Compound & Symmetry & System & Theory & Result \\
\hline
Pb7S2Se3Te2 & P-1, no. 2 & substitutional bismuth impurity at the selenium site (site 1 of 2), site fraction 1/6 & PBEsol & calculated energy separation between the highest filled and lowest empty states 0.000 eV \\
Ni4Ti3Ge2Si2 & C2/m, no. 12 & neutral vacancy on the silicon sublattice, cell size N_atoms = 33 & HSE06 & calculated energy separation between the highest filled and lowest empty states 0.000 eV \\
Sc7CoBr12 & R-3 & Se substituting for Br (site 1 of 2), 8.33% Se & HSE12 & calculated energy separation between the highest filled and lowest empty states 0.945 eV; net spin magnetization integrated over the cell 1 μ_B; largest local magnetic moment (spin contribution) 1.358 μ_B \\
scandium triiodide & - & substitutional titanium impurity at the scandium site in a sheet, site fraction 1/8 & AM05 & calculated energy separation between the highest filled and lowest empty states 0.018 eV \\